DFT-r2SCAN run on monoclinic IrSnSe in P2_1/c, monoclinic, (001) surface, t_film = 8.9 Å finished: average nearest-neighbour interatomic distance = 2.479 Å, film thickness t from the outermost nuclear positions = 6.992 Å, minimum atomic pair distance r_min = 2.375 Å
r2SCAN+SOC run on orthorhombic La4PtSeTe2 in Imma, orthorhombic (remark: doubtful: it includes the strain energy of another functional's geometry) finished: heat of formation = -1.77 eV per atom
PET-MAD-S 1.6 (machine-learned potential) run on Cs2LiSb in Cmcm finished: cell volume per atom = 43.5 A^3/atom
DFT-HSE06 run on monoclinic Cu2ZrS3 in C2/m, monoclinic, (001) surface, t_film = 12.8 Å finished: surface formation energy = 0.35 J m⁻²